Computed values

Q: What does MACE-MPA-0 (machine-learned potential) give for ScInSe2O8 [No. 164]?
A: The enthalpy of formation is -1.44 eV per atom.

Task: estimate the SevenNet-l3i5 (machine-learned potential) result for Sr3Y2Cu2O5Se2 [I4/mmm].
Answer: wavenumber of the lowest-lying optical phonon at the Brillouin zone centre (negative if imaginary) -113.1 1/cm

Q: What does DFT-r2SCAN give for Pt2Ni3B2 [No. 12]?
A: The cell volume per atom is 10.5 Å³/atom.

Q: What does DFT-HSE06 give for PbHgSe2 [No. 166] (remark: doubtful)?
A: The calculated energy gap is 0.22 eV.

Q: What does HSE12s+SOC give for YCuGa [No. 12] (on the lattice of YAgGa)?
A: The calculated energy gap is 0.00 eV.

Q: What does r2SCAN+D4 give for B6NP5 [No. 25]?
A: The conduction-band effective mass is 0.37 m_e.

Q: What does DFT-PBEsol give for YIn5AlN7 [R3m] (+2% biaxial strain in the (0001) plane)?
A: The cell volume per atom is 12.6 Å³/atom.

Q: What does r2SCANh give for Ag3AsS4 [No. 121]?
A: The calculated direct band gap is 1.409 eV.